First-principles data

Q: What does DFT-PBEsol give for VTi2Ta2N5 (P-6m2, #187)?
A: The bulk modulus is 319 GPa.

Task: estimate the DFT-PBEsol result for GaRb3H6 (Fm-3m, #225).
Answer: bulk modulus 22 GPa

Q: What does DFT-PBEsol give for WTi2Si2 (P4/mbm, #127)?
A: The bulk modulus is 193 GPa.

Q: What does MACE-MPA-0 (machine-learned potential) give for AlIn2Ti3 (P4/mmm, #123)?
A: The bulk modulus is 105 GPa.

Task: estimate the DFT-HSE06 result for Zr3In (P63/mmc).
Answer: bulk modulus 102 GPa

Task: estimate the MACE-MPA-0 (machine-learned potential) result for InSrBa2C (P4/mmm, #123) (remark: doubtful: the cell is unstable against strain in DFT).
Answer: bulk modulus 24 GPa

Task: estimate the PET-OMat-S (machine-learned potential) result for RuNiAgAl2 (I4mm).
Answer: bulk modulus 142 GPa

Task: estimate the DFT-r2SCAN result for InHg2CuTe4 (Cm, #8).
Answer: bulk modulus 42 GPa

Task: estimate the DFT-PBEsol result for Ni2TiB2 (I4/mmm, #139).
Answer: bulk modulus 260 GPa

Q: What does DFT-PBEsol give for HgCaBr2 (R-3m, #166)?
A: The bulk modulus is 8 GPa.

Q: What does PET-OMat-S (machine-learned potential) give for OsTaLiGe (F-43m, #216)?
A: The bulk modulus is 184 GPa.

Q: What does HSEsol give for Al2LuN3 (Imm2, #44)?
A: The bulk modulus is 180 GPa.

Task: estimate the DFT-HSE06 result for AlZn2PdLa (Imm2, #44).
Answer: bulk modulus 79 GPa

Q: What does DFT-PBEsol give for Au2K (Imma, #74)?
A: The bulk modulus is 51 GPa.

Q: What does MACE-MPA-0 (machine-learned potential) give for La2Ba2O5 (C2/m, #12)?
A: The bulk modulus is 86 GPa.

Q: What does DFT-PBEsol give for CdCo2Ge2 (P-3m1, #164)?
A: The bulk modulus is 131 GPa.

Q: What does MACE-MPA-0+D3(BJ) (machine-learned potential) give for YGaSe3 (R3m)?
A: The bulk modulus is 34 GPa.

Task: estimate the PET-OMat-S (machine-learned potential) result for CdIr2Ba (R-3m, #166).
Answer: bulk modulus 75 GPa

Q: What does SG4 give for AgNa3Br3I (Pm-3m, #221)?
A: The bulk modulus is 24 GPa.

Task: estimate the DFT-HSE06 result for Ga6AuLa (P4/mmm, #123).
Answer: bulk modulus 81 GPa

Task: estimate the DFT-PBEsol result for ordered YAs0.75Sb0.25 (Cmmm, #65).
Answer: bulk modulus 78 GPa

Task: estimate the DFT-PBEsol result for TlPd7 (I4/mmm, #139).
Answer: bulk modulus 184 GPa

Q: What does PET-OMat-S (machine-learned potential) give for Cd2HgZnS4 (Cm)?
A: The bulk modulus is 55 GPa.

Task: estimate the PET-OMAD-S (machine-learned potential) result for V2ZrScSb2 (I4mm, #107).
Answer: bulk modulus 120 GPa